Computed values

Formula  Space group  System  Theory  Result  experiment
GaSr2O3H  I4mm  -  r²SCAN  min. optical phonon freq. at Γ (imag. as negative) 117.1 cm-1; average high-frequency dielectric constant 3.772; isotropically averaged refractive index n(λ → ∞) 1.942; birefringence Δn (n_e − n_o) -0.004  -
AuPdYMg  F-43m  -  GGA-PBEsol  min. optical phonon freq. at Γ (imag. as negative) 66.31 cm-1; λ_ep 0.684; electronic mean free path at T = 300 K 4.818 nm  -
TaHfN  Pmn2_1  -  MACE-MPA-0 (machine-learned potential)  min. optical phonon freq. at Γ (imag. as negative) 51.70 cm-1  -
tetragonal zirconium oxide  -  +1% uniaxial deformation along [100]  GGA-PBEsol  min. optical phonon freq. at Γ (imag. as negative) 90.79 cm-1; mean κ_lat (T = 300 K) 5.137 W m⁻¹ K⁻¹; lattice thermal conductivity κ_⊥ (normal to c) at 300 K 5.743 W m⁻¹ K⁻¹; κ_L along the c axis at 300 K 3.925 W m⁻¹ K⁻¹; direction-averaged lattice contribution to the thermal conductivity at 300 K with every element isotopically pure 5.154 W m⁻¹ K⁻¹  unstrained ZrO2 (P42/nmc): thermal conductivity 2.3 W/(m K) (TZP ceramic); unstrained ZrO2 (tetragonal (Y-TZP), P42/nmc): thermal conductivity 3 W/(m K) (ceramic, yttria-stabilised); unstrained ZrO2 (tetragonal, P42/nmc): thermal conductivity 2.5 W/(m K) (ceramic, 293 K, Y2O3-stabilised (Y-TZP))
ZnMgSe2  R3m  -1.5% biaxial strain parallel to (0001)  GGA-PBEsol  min. optical phonon freq. at Γ (imag. as negative) 48.11 cm-1; mean κ_lat (T = 300 K) 11.67 W m⁻¹ K⁻¹; lattice thermal conductivity κ_⊥ (normal to c) at 300 K 12.10 W m⁻¹ K⁻¹; κ_L along the c axis at 300 K 10.82 W m⁻¹ K⁻¹; direction-averaged lattice contribution to the thermal conductivity at 300 K with every element isotopically pure 12.22 W m⁻¹ K⁻¹  -
Cd3Be2Te5  I-4m2  -  r²SCAN  min. optical phonon freq. at Γ (imag. as negative) 29.80 cm-1; average high-frequency dielectric constant 7.346; isotropically averaged refractive index n(λ → ∞) 2.710  -
Ta2WTi2C5  P3m1  -  PET-OMat-S (machine-learned potential)  min. optical phonon freq. at Γ (imag. as negative) 51.04 cm-1  -
GaMn3Hf2  R-3m  +1% biaxial strain parallel to (0001)  HSE06  min. optical phonon freq. at Γ (imag. as negative) 111.0 cm-1  -